| compound | symmetry | system | experimental value | functional | remark | result |
|---|---|---|---|---|---|---|
| CsCrBr3 | C2/m, no. 12 | - | - | r2SCAN | doubtful: it includes the strain energy of another functional's geometry | formation energy -1.57 eV/atom |
| BC2N | P2221, no. 17 | at a pressure of 4 GPa | BC2N (phase not stated) at ambient pressure: band gap = 2.0 eV | PBE | - | calculated band gap 2.12 eV |